Calculated properties

Li3PH2 in R3c / DFT (r2SCAN) / E_form -0.47 eV per atom